DFT results

G0W0@r2SCAN run on rock salt LiH, based on the r2SCAN crystal structure finished: calculated bandgap = 5.46 eV
r2SCAN run on α-MnSO₄ finished: calculated bandgap = 3.69 eV
PBEsol with ACBN0's U's run on HgIn₂S₄ [Fd3̄m], based on the r2SCAN crystal structure finished: calculated bandgap = 1.53 eV; vs lab value: band gap = 2.0 eV (spinel, 300 K, direct, optical)
r2SCAN with spin-orbit coupling run on defect chalcopyrite HgIn₂Te₄ [I4̄], lattice parameters and atomic positions from r2SCAN+rVV10 finished: calculated bandgap = 0.73 eV; vs lab value: band gap = 0.86 eV (defect chalcopyrite, 298 K, structure assignment uncertain)